Measurements on LiInS2 (orthorhombic, Pna21) find a density of 3.54 g/cm³. With GGA-PBE, we obtain for chalcopyrite LiInS<sub>2</sub> a volumetric mass density of 3.30 g/cc, an energy relative to the most stable decomposition products of -89 meV/atom and a cohesive energy per atom of 3.46 eV per atom.

Calculations on SrNiPt<sub>4</sub>Sb<sub>3</sub> in Cmcm, orthorhombic with r²SCAN yield a volume of 21 Å³ per atom.

Calculations on Na<sub>6</sub>LiS<sub>3</sub>Br in P6<sub>3</sub>mc, hexagonal with r²SCAN yield a volumetric mass density of 2.20 g/cc, an energy relative to the most stable decomposition products of 52 meV/atom and a cohesive energy per atom of 3.01 eV per atom.

Calculations on Ti2RuAu2 in I4/mmm (no spin) with r²SCAN yield a G-modulus of 44 GPa and a Young's modulus of 122 GPa.

With r2SCAN+rVV10, we obtain for SrBrCl in P3m1, trigonal a computed bandgap of 5.2 eV.

Calculations on τ-MnAl in P4/mmm with r²SCAN yield a G-modulus of 83 GPa and a Young's modulus of 193 GPa.

Calculations on Lu<sub>2</sub>O<sub>2</sub>(SeO<sub>3</sub>) in Cc, monoclinic with HSE yield a computed E<sub>g</sub>^dir of 4.71 eV.

With GGA-PBE, we obtain for CaNi<sub>5</sub> in P6/mmm, hexagonal a magnetic moment per atom of 0.4 μ_B/atom.

Calculations on HfNiH in Cmcm, orthorhombic with r²SCAN yield a heat of formation of -0.4 eV per atom.

Calculations on Sr<sub>3</sub>Al<sub>2</sub>N<sub>4</sub> in Pnna, orthorhombic with HSE yield a computed bandgap of 3.0 eV.

With GGA-PBE, we obtain for ReCoP in Pnma, orthorhombic a volumetric mass density of 12.82 g/cc, an energy relative to the most stable decomposition products of 92 meV/atom, a cohesive energy per atom of 5.79 eV per atom and a DOS(E<sub>F</sub>) of 0.96 per eV per atom.

With r2SCAN+rVV10, we obtain for Zr(OH)<sub>2</sub>S in P4mm, tetragonal a heat of formation of -1.7 eV per atom.

As measured, GaSe (phase not stated) has a band gap of 2.13 eV. Calculations on GaSe in C2/m with HSE06+D3 yield a computed bandgap of 2.1 eV.

With r²SCAN, we obtain for K<sub>3</sub>RuO<sub>4</sub> in I-42m, tetragonal a highest magnetic moment on any atom of 0.48 μB, a magnetisation μ<sub>0M</sub> of 0.00 T and a lowest energy among non-FM spin configurations, referenced to FM of -3 meV per magnetic atom.

Calculations on K<sub>2</sub>CuFeCl<sub>6</sub> in P4/mnc, tetragonal with r2SCAN+rVV10 yield a volume of 23 Å³ per atom.

Calculations on SiO(SO<sub>4</sub>) in I2<sub>1</sub>2<sub>1</sub>2<sub>1</sub>, orthorhombic with r²SCAN yield a volume of 17 Å³ per atom.

Calculations on spinel ZnGa<sub>2</sub>O<sub>4</sub> in Fd-3m, cubic with r2SCANh yield a heat of formation of -2.0 eV per atom.

Calculations on SrZnO<sub>2</sub> in Pnma, orthorhombic with r²SCAN yield a heat of formation of -2.3 eV per atom.

With r²SCAN, we obtain for Cs6NaSbTe in P-6 a heat of formation of -0.6 eV per atom.

Calculations on CuSbSCl<sub>2</sub> in Cmc2<sub>1</sub>, orthorhombic with HSE06+D3 yield a volume of 21 Å³ per atom.

Calculations on Sr<sub>2</sub>CrNbO<sub>6</sub> in I4/m, tetragonal with r2SCAN+rVV10 yield a volume of 12 Å³ per atom.

Calculations on Si<sub>2</sub>N<sub>2</sub>H<sub>3</sub>Cl<sub>13</sub> in P1, triclinic with PBE+D3 yield a volumetric mass density of 1.83 g/cc.

With r2SCAN+rVV10, we obtain for Li7ZnB3N6 in C2 a magnetic moment per atom of 0.0 μ_B/atom.

With r²SCAN, we obtain for Mn<sub>3</sub>FeGaS<sub>6</sub> in P6<sub>3</sub>, hexagonal a volumetric mass density of 3.31 g/cc, an energy relative to the most stable decomposition products of 47 meV/atom and a cohesive energy per atom of 4.05 eV per atom.